When Ta$_{3}$SI$_{7}$ [P3m1] is calculated with r2SCAN+D3, the calculated VBM–CBM gap is 0.7 eV. We ran hybrid DFT (HSE06) on BeRbB$_{3}$O$_{6}$ [R3] and found that its calculated VBM–CBM gap is 7.3 eV. We ran DFT-PBE on intermetallic Ti$_{2}$OsPd [P4/mmm] and found that its calculated VBM–CBM gap is 0.0 eV. We ran hybrid DFT (HSE06) on MgBeC$_{4}$ (magnesium beryllium carbide) [P4$_{2}$/nnm] and found that its calculated VBM–CBM gap is 4.7 eV. We ran hybrid DFT (HSE06) on KN$_{3}$ (potassium nitride) [R-3m] and found that its calculated VBM–CBM gap is 5.4 eV. When Ru$_{3}$As$_{2}$P$_{4}$ [Pnnm] is calculated with hybrid DFT (HSE06), the calculated VBM–CBM gap is 1.0 eV. When MgGeP$_{2}$ [Pna2$_{1}$] is calculated with hybrid DFT (HSE06), the calculated VBM–CBM gap is 2.1 eV. Experimentally, MgGeP2 (sphalerite, F-43m) has a band gap of 2.0 eV. We ran HSEsol on LaRb$_{3}$I$_{2}$Br$_{4}$ [R-3m] and found that its calculated VBM–CBM gap is 4.3 eV. When KCuS (potassium copper sulfide) [Pnma] is calculated with DFT (r2SCAN), the calculated VBM–CBM gap is 1.9 eV. We ran DFT (r2SCAN) on K$_{2}$MnCl$_{6}$ (potassium manganese chloride) [Fm-3m] and found that its calculated VBM–CBM gap is 1.4 eV. We ran hybrid DFT (HSE06) on CaUO4 [R-3m] and found that its calculated VBM–CBM gap is 3.8 eV. When Lu$_{2}$Zr$_{3}$O$_{9}$ (lutetium zirconium oxide) [C2] is calculated with hybrid DFT (HSE06), the calculated VBM–CBM gap is 5.6 eV.